Computed values

| Crystal | Case | Method | Remark | Result |
|---|---|---|---|---|
| Al_4 cluster on the clean MgO(100) surface | lowest-energy structure found, unreacted with the surface | DFT (PBEsol) | the same calculation in r2SCAN+rVV10 missed its lab check | binding energy per atom against isolated adatoms (positive if bound) 1.28 eV; energy to detach one atom as an isolated adatom 2.37 eV; energy per atom relative to the bulk metal 1.12 eV; binding energy per atom against free atoms (positive if bound) 2.69 eV; energy to split into adsorbed clusters of 2 and 2 atoms 2.36 eV |
| a 4-atom Bi cluster on bare AlN(10-10) | lowest form found, unreacted with the surface | r2SCAN+rVV10 | this method missed its lab check | binding energy per atom against isolated adatoms (positive if bound) 0.83 eV; energy to detach one atom as an isolated adatom 1.39 eV; binding energy per atom against free atoms (positive if bound) 2.85 eV; energy to split into adsorbed clusters of 2 and 2 atoms 0.73 eV |
| 5-atom Cu cluster on clean beta-phase Mo$_{2}$N(001) | lowest-energy structure found, unreacted with the surface | r2SCAN+rVV10 | this method missed its lab check; the slab's magnetism may be an artefact | binding energy per atom against isolated adatoms (positive if bound) 0.19 eV; energy to detach one atom as an isolated adatom 0.48 eV; energy per atom relative to the bulk metal 0.41 eV; binding energy per atom against free atoms (positive if bound) 3.73 eV; energy to split into adsorbed clusters of 3 and 2 atoms 1.18 eV |
| Ir_3 adsorbed on O-for-N substituted TiN(111) (the next N layer fully replaced by O) | lowest-energy structure found, unreacted with the surface | DFT (PBEsol) | the same calculation in r2SCAN+rVV10 missed its lab check; rests on an intact structure that is metastable against reacting with the surface; a cluster changed between flat and heaped in this method; the flat form may be barely stable, or a saddle; an idealized termination | binding energy per atom against isolated adatoms (positive if bound) 2.15 eV; energy to detach one atom as an isolated adatom 3.47 eV; energy per atom relative to the bulk metal 3.98 eV; binding energy per atom against free atoms (positive if bound) 4.40 eV |
| Al_6 cluster on the clean distorted cubic TaN(100) surface | lowest-energy structure found, unreacted with the surface | DFT (PBEsol) | the same calculation in r2SCAN+rVV10 missed its lab check; a larger cell may hold a lower, longer shape; a soft, vacancy-free slab, unlike the real crystal | binding energy per atom against isolated adatoms (positive if bound) 0.27 eV; energy to detach one atom as an isolated adatom 0.33 eV; energy per atom relative to the bulk metal 0.18 eV; binding energy per atom against free atoms (positive if bound) 3.63 eV; energy to split into adsorbed clusters of 4 and 2 atoms 0.14 eV; energy to split into adsorbed clusters of 3 and 3 atoms 0.11 eV |
| Pt_6 cluster adsorbed on W(110) | lowest-energy structure found, unreacted with the surface | RPBE | the same calculation in r2SCAN+rVV10 missed its lab check | binding energy per atom against isolated adatoms (positive if bound) 0.08 eV; energy to detach one atom as an isolated adatom 0.12 eV; energy per atom relative to the bulk metal -1.13 eV; binding energy per atom against free atoms (positive if bound) 5.96 eV; energy to split into adsorbed clusters of 4 and 2 atoms 0.32 eV; energy to split into adsorbed clusters of 3 and 3 atoms 0.33 eV |
| Al 6-mer on monolayer hexagonal BN | lowest-energy structure found, unreacted with the surface | DFT (PBEsol) | the same calculation in r2SCAN+rVV10 missed its lab check | binding energy per atom against isolated adatoms (positive if bound) 1.89 eV; energy to detach one atom as an isolated adatom 3.06 eV; energy per atom relative to the bulk metal 1.56 eV; binding energy per atom against free atoms (positive if bound) 2.25 eV; energy to split into adsorbed clusters of 4 and 2 atoms 3.91 eV; energy to split into adsorbed clusters of 3 and 3 atoms 4.08 eV |
| Ta_2 cluster on monolayer MoS$_{2}$ | lowest-energy structure found, unreacted with the surface | HSE06+D3(BJ)//r2SCAN+rVV10 | the same calculation in r2SCAN+rVV10 missed its lab check; a much lower form may have been missed; rests on an intact structure that is metastable against reacting with the surface | binding energy per atom against isolated adatoms (positive if bound) 0.78 eV; energy to detach one atom as an isolated adatom 1.56 eV; binding energy per atom against free atoms (positive if bound) 3.83 eV |
| Au_4 cluster on the clean GaAs(110) surface | lowest-energy structure found, unreacted with the surface | DFT (PBEsol) | the same calculation in r2SCAN+rVV10 missed its lab check; the flat form isn't level | binding energy per atom against isolated adatoms (positive if bound) 0.56 eV; energy to detach one atom as an isolated adatom 0.39 eV; energy per atom relative to the bulk metal 0.67 eV; binding energy per atom against free atoms (positive if bound) 3.06 eV; energy to split into adsorbed clusters of 2 and 2 atoms 0.04 eV |
| Rh_4 cluster adsorbed on Cu(100) | lowest-energy structure found, unreacted with the surface | r2SCAN+rVV10 | this method missed its lab check; a larger cell may hold a lower, longer shape | binding energy per atom against isolated adatoms (positive if bound) 0.69 eV; energy to detach one atom as an isolated adatom 1.19 eV; energy per atom relative to the bulk metal 1.00 eV; binding energy per atom against free atoms (positive if bound) 4.79 eV; energy to split into adsorbed clusters of 2 and 2 atoms 1.37 eV |
| a 6-atom W cluster on monolayer 1T-PtSe2 | lowest form found, unreacted with the surface | DFT (PBEsol) | the same calculation in r2SCAN+rVV10 missed its lab check; a larger cell may hold a lower, longer shape; includes a reaction with the surface; rests on an intact structure that is metastable against reacting with the surface | binding energy per atom against isolated adatoms (positive if bound) -0.94 eV |
| a 4-atom Mo cluster on α-cristobalite SiO2(101) with 4.9 Cl per nm² | lowest form found, unreacted with the surface | rev-vdW-DF2 | the same calculation in r2SCAN+rVV10 missed its lab check; a much lower form may have been missed; rests on an intact structure that is metastable against reacting with the surface; a cluster changed between flat and heaped in this method; the flat form may be barely stable, or a saddle | binding energy per atom against isolated adatoms (positive if bound) 3.12 eV; energy to detach one atom as an isolated adatom 5.45 eV; energy per atom relative to the bulk metal 3.40 eV; binding energy per atom against free atoms (positive if bound) 3.35 eV; energy to split into adsorbed clusters of 2 and 2 atoms 3.86 eV |
| a 2-atom Ti cluster on Ru(0001), with a quarter layer of O in hcp hollows (2×2) | lowest form found, including any reaction with the surface | RPBE | the same calculation in r2SCAN+rVV10 missed its lab check; it reacts with the surface, and a lower structure may well be missing | binding energy per atom against isolated adatoms (positive if bound) 0.89 eV; energy per atom relative to the bulk metal -2.41 eV; binding energy per atom against free atoms (positive if bound) 7.22 eV |
| Ni_4 cluster on the clean GaN(10$\bar{1}$0) surface | lowest-energy structure found, unreacted with the surface | DFT (PBEsol) | the same calculation in r2SCAN+rVV10 missed its lab check | binding energy per atom against isolated adatoms (positive if bound) 0.83 eV; energy to detach one atom as an isolated adatom 1.07 eV; energy per atom relative to the bulk metal 1.36 eV; binding energy per atom against free atoms (positive if bound) 4.10 eV; energy to split into adsorbed clusters of 2 and 2 atoms 1.11 eV |
| 2-atom Rh nucleus on H-terminated Si(110) (1 H per top Si) | putative ground state, reactive adsorption included | r2SCAN+rVV10 | this method missed its lab check; it reacts with the surface, and a lower structure may well be missing | binding energy per atom against isolated adatoms (positive if bound) 0.53 eV; energy per atom relative to the bulk metal 1.04 eV; binding energy per atom against free atoms (positive if bound) 4.75 eV |
| Ir4 adsorbed on clean wurtzite ZnO(10$\bar{1}$0) | lowest-energy structure found, unreacted with the surface | r2SCAN+rVV10 | this method missed its lab check; rests on an intact structure that is metastable against reacting with the surface; the flat form isn't level | binding energy per atom against isolated adatoms (positive if bound) 2.07 eV; energy to detach one atom as an isolated adatom 2.73 eV; energy per atom relative to the bulk metal 2.75 eV; binding energy per atom against free atoms (positive if bound) 4.83 eV; energy to split into adsorbed clusters of 2 and 2 atoms 3.03 eV |
| adsorbed Cu4 cluster on the basal plane of monolayer 1T-SnS$_{2}$ | lowest-energy structure found, unreacted with the surface | DFT (PBEsol) | the same calculation in r2SCAN+rVV10 missed its lab check; rests on an intact structure that is metastable against reacting with the surface | binding energy per atom against isolated adatoms (positive if bound) -0.43 eV; energy per atom relative to the bulk metal 1.15 eV; binding energy per atom against free atoms (positive if bound) 2.93 eV; energy to split into adsorbed clusters of 2 and 2 atoms -0.98 eV |
| Al_3 cluster on monolayer WSe$_{2}$ | lowest-energy structure found, unreacted with the surface | r2SCAN+rVV10 | this method missed its lab check; the program warned about an electronic state | binding energy per atom against isolated adatoms (positive if bound) 0.72 eV; energy to detach one atom as an isolated adatom 1.35 eV |
| Pd_5 cluster adsorbed on Mo(110) | lowest-energy structure found, unreacted with the surface | DFT (PBEsol) | the same calculation in r2SCAN+rVV10 missed its lab check | binding energy per atom against isolated adatoms (positive if bound) 0.16 eV; energy to detach one atom as an isolated adatom 0.25 eV; energy per atom relative to the bulk metal -0.54 eV; binding energy per atom against free atoms (positive if bound) 4.98 eV; energy to split into adsorbed clusters of 3 and 2 atoms 0.33 eV |
| a 6-atom Pd cluster on bare WC(0001), ending in W | lowest form found, unreacted with the surface | DFT (PBEsol) | the same calculation in r2SCAN+rVV10 missed its lab check; a larger cell may hold a lower, longer shape | binding energy per atom against isolated adatoms (positive if bound) 0.19 eV; energy to detach one atom as an isolated adatom 0.35 eV; energy per atom relative to the bulk metal -0.65 eV; binding energy per atom against free atoms (positive if bound) 5.09 eV; energy to split into adsorbed clusters of 4 and 2 atoms 0.58 eV; energy to split into adsorbed clusters of 3 and 3 atoms 0.53 eV |
| Rh_3 cluster adsorbed on Al(111) | putative ground state, reactive adsorption included | RPBE | the same calculation in r2SCAN+rVV10 missed its lab check; may include a change of the surface itself; it reacts with the surface, and a lower structure may well be missing | binding energy per atom against isolated adatoms (positive if bound) 0.74 eV; energy per atom relative to the bulk metal -0.95 eV; binding energy per atom against free atoms (positive if bound) 5.94 eV |
| Ti_2 cluster on the clean α-Al$_{2}$O$_{3}$(0001) surface | lowest-energy structure found, unreacted with the surface | r2SCAN+rVV10 | this method missed its lab check | binding energy per atom against isolated adatoms (positive if bound) 0.34 eV; energy to detach one atom as an isolated adatom 0.68 eV; energy per atom relative to the bulk metal 1.16 eV; binding energy per atom against free atoms (positive if bound) 3.71 eV |
| a 6-atom Ru cluster on bare α-MoO3(010) | lowest form found, unreacted with the surface | HSE06+D3(BJ)//r2SCAN+rVV10 | the same calculation in r2SCAN+rVV10 missed its lab check; the program warned about an electronic state | binding energy per atom against isolated adatoms (positive if bound) 0.50 eV; binding energy per atom against free atoms (positive if bound) 3.71 eV; energy to split into adsorbed clusters of 4 and 2 atoms 0.25 eV |
| a 2-atom W cluster on bare Ge(100), with buckled dimers (p(2×2)) | lowest form found, including any reaction with the surface | HSE06+D3(BJ)//r2SCAN+rVV10 | the same calculation in r2SCAN+rVV10 missed its lab check; may include a change of the surface itself; an atom lies within the surface; it reacts with the surface, and a lower structure may well be missing | binding energy per atom against isolated adatoms (positive if bound) 0.25 eV; binding energy per atom against free atoms (positive if bound) 5.45 eV |